Computed values

## O at an interstitial site in amorphous In-Ga-Zn oxide (In:Ga:Zn = 1:1:2 at. ratio), relative to (1/2)O2 with E_F at the CB minimum, site whose relaxed q = 0 state is a peroxy group, bonds in Å: first O to Ga 1.93 and Zn 2.04, second O to Ga 1.89 and Zn 1.97
r2SCAN results
remark: a learned potential made the glass; not checked against measurements, and a related check on crystals missed; one site in one model; includes a lasting rearrangement of the glass; the holes would rather be in the valence band
E^f (q = 0): 0.81 eV

## CH3CCH2N(CH3)CH3 adsorbed on Al-terminated Ni2Al3(10-11)
r2SCAN+rVV10//rev-vdW-DF2 results
remark: the same calculation in rev-vdW-DF2 missed its lab check
formation energy E_f with respect to gaseous CH4, NH3 and H2: 3.57 eV

## one Cl atom replacing one O atom in amorphous In-Zn oxide (In:Zn atomic ratio 5:1), in place of an O atom that had three In neighbors at 2.04, 2.07 and 2.11 Å, Fermi level at the bottom of the conduction band, with 1/2 Cl2 and 1/2 O2 as references
r2SCAN results
remark: a learned potential made the glass; not checked against measurements; one site in one model; it settled at another place or with other bonds
E^f (q = +1): 0.00 eV

## interstitial oxygen near the interface between SiO2 and Si(111), 6.2 Å deep into amorphous SiO2 (interface 1), Q = 0 bonded to 2 Si, Q = -2 bonded to 2 Si, Fermi level at the Si valence band maximum, with respect to O2 molecules
HISS results
remark: one site in one model; the defect moves or rebonds away from this site; not checked against measurements
defect formation energy E_f for q = 0: 1.67 eV